DFT results

With r2SCAN meta-GGA, we obtain for La2ScIn2 in C2/m a ΔH_f of -0.5 eV per atom.
Calculations on BaHgO2 in #166 with HSE06 hybrid DFT yield a calculated E_g^dir of 4.01 eV, a calculated energy gap including spin-orbit interaction of 3.94 eV and a calculated direct band gap with SOC of 3.94 eV.
Calculations on Sc2SnSe4 in Cmcm with r2SCAN meta-GGA yield a m_e* (DOS) of 0.75 m₀, a 300 K effective density of conduction-band states N_C of 1.6e+19 per cm³, an energy separation to the next conduction band of 0.00 eV, an effective mass (holes) of 0.53 m₀, a hole DOS effective mass of 0.62 m₀ and a N_v at 300 K of 1.2e+19 per cm³.
Calculations on Ag2GeRaSe4 in #23 with r2SCAN+rVV10 yield a m_e* (DOS) of 0.49 m₀, a 300 K effective density of conduction-band states N_C of 8.5e+18 per cm³, an energy separation to the next conduction band of 1.75 eV, an effective mass (holes) of 0.40 m₀, a hole DOS effective mass of 0.40 m₀ and a N_v at 300 K of 6.3e+18 per cm³.